ωB97M-V/SMD//B3LYP-D4 run on Si-N bond scission by aqueous HF in SiF3-NHSiH3 (a model cluster for Si3N4), 6 further explicit waters, etchant at 1 mol/L, associative path (remark: this method missed its lab check; ωB97M-V's Si-N barriers are far below those from measured etch rates) finished: gas-phase electronic energy component of the Gibbs free energy of activation at 25 °C = 64.5 kJ mol⁻¹, implicit-solvent correction to the activation free energy at 25 °C = -12.0 kJ mol⁻¹, zero-point correction to the Gibbs free energy barrier at 25 °C = -9.9 kJ mol⁻¹, thermal enthalpy component of the free energy barrier at 25 °C = 1.4 kJ mol⁻¹, −TΔS‡ at 25 °C = -5.6 kJ mol⁻¹
ωB97M-V/SMD//B3LYP-D4 run on oxidation of the Si–H bond in SiH(OH)2-H by H2O2 in aqueous solution, 3 further explicit waters, etchant at 1 mol/L, one-step oxidation (remark: this method missed its lab check) finished: gas-phase electronic energy component of the Gibbs free energy of activation at 25 °C = 118.5 kJ mol⁻¹, implicit-solvent correction to the activation free energy at 25 °C = -49.9 kJ mol⁻¹, zero-point correction to the Gibbs free energy barrier at 25 °C = 2.0 kJ mol⁻¹, thermal enthalpy component of the free energy barrier at 25 °C = 0.0 kJ mol⁻¹, −TΔS‡ at 25 °C = 45.3 kJ mol⁻¹
ωB97M-V/SMD//B3LYP-D4 run on reaction [In(OH)3–OSi(OH)3]⁻(aq) + HF(aq) (In–O cleavage, In silicate cluster model), 3 further explicit waters, etchant at 1 mol/L, a path on which the metal first binds the new group (remark: this method missed its lab check; the metal has fewer neighbors than in many solids, so may react far more easily than its film; the metal may hold too few waters; ωB97M-V's barriers on metals are below measured ones; forms with a further bridge, which can be much lower, were left out) finished: gas-phase electronic energy component of the Gibbs free energy of activation at 25 °C = 69.4 kJ mol⁻¹, implicit-solvent correction to the activation free energy at 25 °C = -19.7 kJ mol⁻¹, zero-point correction to the Gibbs free energy barrier at 25 °C = -22.1 kJ mol⁻¹, thermal enthalpy component of the free energy barrier at 25 °C = -2.8 kJ mol⁻¹, −TΔS‡ at 25 °C = 5.9 kJ mol⁻¹
ωB97M-V/SMD//B3LYP-D4 run on the aqueous cleavage of the Ga-O bond of Ga(OH)2(H2O)-OIn(OH)2(H2O) (a cluster model of an oxide of In, Ga, Zn or Sn, such as IGZO or ITO) by HF with H3O⁺, 3 further explicit waters, etchant at 1 mol/L, its parts already together, a path on which the metal first binds the new group (remark: this method missed its lab check; the metal has fewer neighbors than in many solids, so may react far more easily than its film; the metal may hold too few waters; ωB97M-V's barriers on metals are below measured ones; forms with a further bridge, which can be much lower, were left out) finished: gas-phase electronic energy component of the Gibbs free energy of activation at 25 °C = 184.2 kJ mol⁻¹, implicit-solvent correction to the activation free energy at 25 °C = -150.2 kJ mol⁻¹, zero-point correction to the Gibbs free energy barrier at 25 °C = -4.3 kJ mol⁻¹, thermal enthalpy component of the free energy barrier at 25 °C = 0.2 kJ mol⁻¹, −TΔS‡ at 25 °C = -0.9 kJ mol⁻¹
ωB97M-V/SMD//B3LYP-D4 run on cleavage of the Ge-Ge linkage in the Ge cluster model Ge(OH)3-GeH3 by aqueous F⁻ together with NH4⁺, 3 further explicit waters, etchant at 1 mol/L, its parts already together, associative path (remark: this method missed its lab check; ωB97M-V's barriers for Ge and SiGe are far above those from measured etch rates) finished: gas-phase electronic energy component of the Gibbs free energy of activation at 25 °C = 25.5 kJ mol⁻¹, implicit-solvent correction to the activation free energy at 25 °C = 51.4 kJ mol⁻¹, zero-point correction to the Gibbs free energy barrier at 25 °C = -3.0 kJ mol⁻¹, thermal enthalpy component of the free energy barrier at 25 °C = -3.9 kJ mol⁻¹, −TΔS‡ at 25 °C = 63.6 kJ mol⁻¹
ωB97M-V/SMD//B3LYP-D4 run on the aqueous cleavage of the Si-O bond of Si((CH2)3NH2)(OH)2-OSiH3 (a cluster model of a low-k film or a silane's monolayer) by acid hydrolysis with H3O⁺, 3 further explicit waters, etchant at 1 mol/L, associative path (remark: this method missed its lab check) finished: gas-phase electronic energy component of the Gibbs free energy of activation at 25 °C = 180.0 kJ mol⁻¹, implicit-solvent correction to the activation free energy at 25 °C = -101.0 kJ mol⁻¹, zero-point correction to the Gibbs free energy barrier at 25 °C = 2.4 kJ mol⁻¹, thermal enthalpy component of the free energy barrier at 25 °C = -4.7 kJ mol⁻¹, −TΔS‡ at 25 °C = 12.4 kJ mol⁻¹
ωB97M-V/SMD//B3LYP-D4 run on the aqueous cleavage of the Si-N bond of Si(OSiH3)2(NH2)-NHSiH3 (a cluster model of silicon oxynitride) by F⁻ with NH4⁺, 3 further explicit waters, etchant at 1 mol/L, its parts already together, associative path (remark: this method missed its lab check; ωB97M-V's Si-N barriers are far below those from measured etch rates) finished: gas-phase electronic energy component of the Gibbs free energy of activation at 25 °C = -80.0 kJ mol⁻¹, implicit-solvent correction to the activation free energy at 25 °C = 43.7 kJ mol⁻¹, zero-point correction to the Gibbs free energy barrier at 25 °C = 13.0 kJ mol⁻¹, thermal enthalpy component of the free energy barrier at 25 °C = -3.3 kJ mol⁻¹, −TΔS‡ at 25 °C = 64.5 kJ mol⁻¹
ωB97M-V/SMD//B3LYP-D4 run on NH3-mediated Ge–Si bond hydrolysis in Ge(SiH3)2(OH)–SiH3 (SiGe cluster model) in water, 3 further explicit waters, etchant at 1 mol/L, associative path (remark: this method missed its lab check; ωB97M-V's barriers for Ge and SiGe are far above those from measured etch rates) finished: gas-phase electronic energy component of the Gibbs free energy of activation at 25 °C = 94.6 kJ mol⁻¹, implicit-solvent correction to the activation free energy at 25 °C = -20.7 kJ mol⁻¹, zero-point correction to the Gibbs free energy barrier at 25 °C = -4.4 kJ mol⁻¹, thermal enthalpy component of the free energy barrier at 25 °C = -1.9 kJ mol⁻¹, −TΔS‡ at 25 °C = 58.5 kJ mol⁻¹
ωB97M-V/SMD//B3LYP-D4 run on water-induced rupture of the Ge–Ge bond in the model germanium cluster GeH(GeH3)2-GeH3 with the aid of H3PO4 in aqueous medium, 3 further explicit waters, etchant at 1 mol/L, direct path with no adduct (remark: this method missed its lab check; rough, as its top isn't a saddle; ωB97M-V's barriers for Ge and SiGe are far above those from measured etch rates) finished: gas-phase electronic energy component of the Gibbs free energy of activation at 25 °C = 212.0 kJ mol⁻¹, implicit-solvent correction to the activation free energy at 25 °C = -77.2 kJ mol⁻¹, zero-point correction to the Gibbs free energy barrier at 25 °C = -4.4 kJ mol⁻¹, thermal enthalpy component of the free energy barrier at 25 °C = 4.0 kJ mol⁻¹, −TΔS‡ at 25 °C = 47.0 kJ mol⁻¹
ωB97M-V/SMD//B3LYP-D4 run on Ga–N bond cleavage in GaCl2(H2O)-NHGa(OH)2(H2O) (a cluster model of GaN) by HF2⁻ in aqueous solution, 3 further explicit waters, etchant at 1 mol/L, a path on which the metal first binds the new group (remark: this method missed its lab check; the metal has fewer neighbors than in many solids, so may react far more easily than its film; the metal may hold too few waters; ωB97M-V's barriers on metals are below measured ones; forms with a further bridge, which can be much lower, were left out) finished: gas-phase electronic energy component of the Gibbs free energy of activation at 25 °C = 14.9 kJ mol⁻¹, implicit-solvent correction to the activation free energy at 25 °C = 51.9 kJ mol⁻¹, zero-point correction to the Gibbs free energy barrier at 25 °C = -9.6 kJ mol⁻¹, thermal enthalpy component of the free energy barrier at 25 °C = 3.1 kJ mol⁻¹, −TΔS‡ at 25 °C = -9.0 kJ mol⁻¹